DFT results

## perovskite-type SrTiO3, (111) film clamped to the lattice of SrRuO3, space group Cc, pseudocubic axes a ≤ b ≤ c
r²SCAN+rVV10 results
remark: not checked against measurements; from finite fields, so perhaps 2-3% low
high-frequency dielectric constant along a: 5.50
high-frequency dielectric constant along b: 5.53
high-frequency dielectric constant along c: 5.53

## monoclinic hafnia (P21/c), substitutional C impurity at the O site, O site surrounded by 4 Hf atoms averaging 2.20 Å away, m_tot(q = -1) = 1 μB, m_tot(q = -2) = 0 μB
HISS results
remark: one charge is never the lowest (negative U); such values missed their lab check
E_em for electron capture at q = -1 (vertical, if radiative): 1.85 eV
E_abs for electron photoemission to the conduction band from q = -2 (vertical): 3.93 eV